Calculated properties

Compound	Symmetry	Case	Functional	Remark	Result
oxidative addition reaction RuCl2(CO)2 + HI → RuHCl2I(CO)2 in the gas phase	-	-	ωB97X-D3(BJ)	-	d(I–H) of the broken bond in the product 2.29 angstrom; I–H Mayer bond order in the product (broken bond) 0.07; r_Ru–I (new bond, product geometry) 2.65 angstrom; Ru–I Mayer bond order in the product (new bond) 1.02; r_Ru–H (new bond, product geometry) 1.55 angstrom; Ru–H Mayer bond order in the product (new bond) 0.82
amorphous phase of In-Ga-Zn-O with 1:3:6 cation stoichiometry	-	O atom (bonded to 1 Ga and 2 Zn; 3.17 Å from the defect) at interstitial H (charge -1; as H on metal; nearest metals Zn at 1.6 Å, Zn at 1.9 Å, Zn at 2.7 Å, Ga at 2.9 Å and Zn at 3.3 Å)	HSE06 on r2SCAN geometries	such values missed their lab check; a learned potential made the glass; usually not the lowest form at this charge; includes a lasting rearrangement of the glass	¹⁷O quadrupolar coupling constant C_Q 5.44 MHz
polar orthorhombic (Pca21) Hf0.5Zr0.5O2 with Mg on 3.12% of the cation sites and compensating vacancies on 1.56% of the O sites	-	(001) film at +1% biaxial strain, one quasi-random Zr16Hf15MgO63 cell, uniform polarization reversal through the tetragonal structure	HSE06 on r2SCAN+rVV10 geometries	-	computed VBM–CBM gap (at the transition state) 5.6 eV
Si0.5Ge0.5(100)-(2×1), with one H on each dimer atom	-	etch step (*Ge)(*Si)GeF2 + HF(g) → (*Ge)GeF3 + *SiH (HF breaking the Ge-Si back bond; once the site has reacted with 1 HF), at the Ge that starts bonded to F at 1.75, F at 1.77, Si at 2.39 and Ge at 2.43 Å, whose 2.39 Å bond breaks, 1.22 nm² cell	r2SCAN+rVV10	its k-points omit Γ, so the gap may be too wide; one random arrangement of the alloy	E_HOMO (slab, before reaction, vs. vacuum) -5.43 eV; slab conduction band minimum (CBM) including surface states, relative to vacuum, before reaction -3.69 eV
adsorbate-free Mo(110)	-	Ge atom (bonded to 4 Mo of the surface) of reacted GeCl4 (split into Ge (on Mo) and 4 × Cl (on Mo)), areal coverage of 0.89 per square nanometer	r2SCAN on r2SCAN+rVV10 geometries	other products may be lower	Bader charge on Ge in the ground state -0.29 e; Q_Bader of Ge (final state, incl. core-hole charge) -0.55 e; number of electrons gained by the adsorbate on core-hole formation from Bader analysis, which overestimates the charge transfer 1.25
amorphous indium gallium oxide with an atomic In:Ga ratio of 1:5	-	O atom (bonded to 3 Ga; 2.82 Å from the defect) at an O vacancy (charge 0; the missing O was bonded to 3 Ga; nearest metals Ga at 1.5 Å, Ga at 1.8 Å, Ga at 2.4 Å, Ga at 2.9 Å and In at 3.6 Å)	DFT (r2SCAN)	not checked against measurements; a learned potential made the glass; with the core hole its sign may differ	initial-state contribution to the O 1s binding energy shift from the average over O atoms in the defect-free film -0.07 eV; initial-state chemical shift of the O 1s XPS binding energy from the same atom's defect-free value -0.02 eV
4H-SiC	P63mc	Os on Si's site, 4H polytype, charge +2, spin 1, on the quasi-cubic site of Si, about C3v symmetry, nucleus: Si with 4 C at 1.86 to 1.94 Å, 3.11 Å from the atom with the most spin, mean of 3 alike	r2SCAN on HSE06 geometries	the isotropic part lacks core polarization	isotropic part of the ²⁹Si hyperfine tensor -21.8 MHz; ²⁹Si dipolar hyperfine coupling T (A∥ = a_iso + 2T) -2.96 MHz
gas-phase ion-pair formation e⁻ + P(NMe2)2 → P(NMe2)⁻ + NMe2⁺ (rearranged) + e⁻	-	-	B2GP-PLYP-D3(BJ)//ωB97X-D3(BJ)	not checked against measurements	0 K thermochemical limit for the reaction 7.90 eV
α-cristobalite SiO2(101) with 4.9 single silanols per nm²	-	band of the Si-O stretch of OH bonded to Hf and Si (one mode per cell) at the reacting site after the step O-HfCl3* + H → O-HfCl2* + HCl (earlier: HfCl4 binds at O-H and loses Cl as HCl), 1.6 nm² cell	r2SCAN+rVV10	such values missed their lab check in r2SCAN+rVV10; the product may have lower forms; less sure, as it couples to atoms that were held	ν̃_harm 816 cm^-1; harmonic frequency with H replaced by D 799 cm^-1
wurtzite GaN	P63mc	As on N's site next to B on Ga's site, charge 0, Cs symmetry, local vibrational mode: the 2nd highest of 5	PBEsol at r2SCAN's lattice	may lie within the host's longitudinal optical band	ν_harm 757 cm^-1
diamond-cubic Ge	Fd-3m	C on Ge's site next to interstitial O, at the measured lattice, charge 0, Cs symmetry, local vibrational mode: the 2nd highest of 5	DFT (r2SCAN)	-	mode kinetic energy fraction on the defect C 0.92; fraction of the mode's kinetic energy on a Ge atom 2.05 Å from the defect's C atom 0.03; fraction of the mode's kinetic energy on a Ge atom 1.76 Å from the defect's O atom 0.02; mode kinetic energy fraction on the defect O 0.02; vibration angle of the defect's C atom from a ⟨110⟩ direction 7 degrees
HfZrO4	Pc	Y on Hf's site next to a vacancy of O, polar orthorhombic phase, Hf and Zr in alternate (001) planes, charge 0, spin 1/2, on the O site with 2 Hf and 1 Zr at a mean 2.11 Å, about C1 symmetry, nucleus: Zr with 7 O at 2.04 to 2.28 Å, 3.54 Å from the atom with the most spin	PBEsol on HSE06 geometries	the isotropic part is numerically unsure by about 3 MHz; the isotropic part lacks core polarization	isotropic hyperfine parameter a for zirconium-91 -13.5 MHz
tetragonal hafnium orthosilicate	I4_1/amd	substitutional P on the Si site adjacent to substitutional Ti on the Hf site, charge -1, spin 1, about Cs symmetry, nucleus: O with 1 Si at 1.61 Å, 1 Hf at 2.13 Å and 1 Ti at 2.22 Å, 2.22 Å from the atom with the most spin	DD-PBE0 on HSE06 geometries	-	¹⁷O hyperfine coupling (Axx + Ayy + Azz)/3 3.31 MHz; A_dip(¹⁷O) (A∥ = A_iso + 2A_dip) 0.25 MHz; ¹⁷O quadrupolar coupling constant CQ -3.01 MHz; net unpaired spin inside the atomic Voronoi polyhedron 0.031 electrons
polar orthorhombic ZrO2 (space group 29) with cation-site Zn at 3.12% and compensating O vacancies on 1.56% of the O sublattice	-	(001) film with εxx = εyy = 0% in the film plane, one Zr31ZnO63 SQS supercell, homogeneous reversal via space group Pbcm, O atoms traversing the cation planes	r2SCAN+rVV10	not checked against measurements	ferroelectric switching barrier 124.9 meV per formula unit; relative energy of the reversed state (initial state = 0, dopants not redistributed) 0.0 meV per formula unit; Ps = ΔP/2 along the c axis 65.9 μC/cm²
orthorhombic Ag2Ca	Imma	-	DFT (r2SCAN)	not checked against measurements	G/A (ballistic) across (001) 0.478 ×10¹⁵ S/m²; G/A (ballistic) across (100) 0.547 ×10¹⁵ S/m²; G/A (ballistic) across (010) 0.415 ×10¹⁵ S/m²; G/A (ballistic) across (110) 0.542 ×10¹⁵ S/m²; G/A (ballistic) across (101) 0.541 ×10¹⁵ S/m²; G/A (ballistic) across (011) 0.444 ×10¹⁵ S/m²
CH3O adsorbed on the Ir(111) surface with 1.9 preadsorbed acetylacetonate ligands per nm²	-	1.61 nm² cell, acac: acetylacetonate	rev-vdW-DF2	this method missed its lab check on clean surfaces	formation energy E_f with respect to gaseous CH4, H2O and H2 0.97 eV